Calculated properties

* gaseous LuBr3, name: lutetium tribromide: ωB97X-D3(BJ) distance between the central Lu atom and a coordinating Br atom 2.524 angstrom, Br-Lu-Br bond angle 120 degrees